compound & symmetry & case & functional & remark & mean nearest-neighbour distance [Å] & height difference between the highest and lowest nuclei in the film [Å] & closest atom–atom distance [Å] \\
\hline
PdNiGe2 & Pmm2 & (110) surface, 7.3 Å film & DFT-PBE & - & 2.461 & 5.052 & 2.383 \\
LiScS2 & P-6m2 & (11-20) surface, 8.7 Å film & DFT-PBEsol & - & 2.454 & 7.433 & 2.371 \\
InAlN$_2$ & P3m1 & (11$\bar{2}$0) surface plane, 8.3 Å film & DFT-PBEsol & - & 1.922 & 7.006 & 1.815 \\
NbAsP & C2/m & (100) surface plane, 4.0 Å film & DFT-r2SCAN & - & 2.322 & 2.284 & 1.999 \\
L12 Fe3Pd & Pm-3m & (111) surface, 4.2 Å film & DFT-PBEsol & - & 2.440 & 2.397 & 2.385 \\
Pb$_5$S$_3$Se$_2$ & R$\bar{3}$m & (11$\bar{2}$0) surface plane, 6.3 Å film & DFT-PBEsol & - & 2.780 & 4.162 & 2.626 \\
FeAsS & P21/c & (010) surface, 14.0 Å film & DFT-PBEsol & doubtful & 2.196 & 12.72 & 2.070 \\
monoclinic gallium(III) oxide & - & (100) surface plane, 18.2 Å film & DFT-PBE & - & 1.888 & 16.27 & 1.849 \\